compound	space group	system	functional	remark	E_vac − EF [eV]	experimental value
L21 Co2FeSi	-	(110)-oriented surface, 6.0 Å thick film	DFT-PBE	-	4.80	-
beta-P2W	-	(010)-oriented surface, 11.1 Å thick film	DFT-PBEsol	-	4.94	-
CCl4OSc4	-	neutral C antisite on the Cl site (site 1 of 2) in a sheet, supercell size: 20 atoms	PW91	doubtful	4.65	-
TiSi	Fm-3m	(110) surface, 5.3 Å film	DFT-PBE	-	4.18	-
K2NiF4-type O4Sr2V	-	(001)-oriented surface, 12.6 Å thick film	r2SCAN+rVV10	-	2.01	-
orthorhombic BCr	-	(001)-oriented surface, 5.8 Å thick film	DFT-PBE	doubtful	4.60	BCr (Cmcm): work function 3 eV (thermionic emission)
manganese telluride (MnTe2)	-	film, in (001) orientation,, ca. 8 Å thick, outermost manganese exchanged for tin	DFT-PBE	-	4.94	-
CuSb4AlTe8	C2/m	sheet, 2 layers	DFT (LDA)	-	4.63	-
D023 Al3Zr	I4/mmm	(100)-oriented surface, 6.0 Å thick film	MS2	-	4.31	Al3Zr (phase not stated): work function 3.31 eV (1400 K, approximate)
intermetallic Ti2PtZn	P4mm	(110)-oriented surface, 4.6 Å thick film	DFT-PBE	-	4.27	-
AsBiIn2	P4mm	two-dimensional crystal, number of layers: 1	r2SCAN+D3(BJ)	doubtful	4.25	-
intermetallic AlIr	R-3m	(11-20)-oriented surface, 7.0 Å thick film	DFT (LDA)	-	4.68	-
ordered FeS0.5Se0.5	P4mm	two-dimensional crystal, 2 ML	rev-vdW-DF2	doubtful	5.01	-
PtAu2Cu9	P-3m1	(0001) surface, 19.2 Å film	DFT-PBEsol	-	5.10	-
beta-BMo	-	(001)-oriented surface, 6.1 Å thick film	DFT-r2SCAN	-	4.23	-
beryllium zirconium boride (BeZrB)	P-6m2	(11-20)-oriented surface, 6.8 Å thick film	DFT-r2SCAN	-	3.57	-